Calculated properties

1. Fe2Co5 (C2/m), (100) face, 7.9 Å slab: DFT-LDA total magnetic moment per atom 1.98 Bohr magnetons per atom
2. M-yttrium orthoniobate: optB88-vdW (remark: doubtful: it includes the strain energy of another functional's geometry) ΔH_f -3.52 eV per atom
3. rhombohedral ferric fluoride (R-3c), with +1.5% equibiaxial strain applied parallel to (0001): PBEsol0 computed width of the largest electronic gap close to E_F 6.242 eV, computed HOMO-LUMO gap 6.242 eV, maximum spin magnetic moment on a single atom 4.128 μB; vs expt.: unstrained FeF3 (rhombohedral, R-3c): ordered moment = 4.45 μB (for Fe, neutron diffraction)
4. ordered In0.6Al0.4As0.4Sb0.6 (Imm2), (100) face, 6.7 Å slab: GGA-PBE average nearest-neighbor distance 2.675 Å, film thickness t from the outermost nuclear positions 5.267 Å, minimum atomic pair distance r_min 2.473 Å
5. TiW (Cmmm), Sc substituting for Ti, 1 in 16: MACE-MPA-0 (machine-learned potential) ΔE_sub 0.94 eV
6. Ge3Sb2Se3Te3 (Cm): DFT-LDA (remark: doubtful: it includes the strain energy of another functional's geometry) ΔH_f -0.08 eV per atom
7. YNiAl (P31m), Cu substituting for Ni (9-fold site), 1 in 9: rSCAN near-Fermi-level density of states (DOS, window half-width ≈ 0.4 eV) 0.680 states/eV per atom
8. dicesium tin hexaiodide double perovskite, neutral antisite tin on the iodine sublattice, 36 atoms per supercell: DFT-LDA computed HOMO-LUMO gap 0.000 eV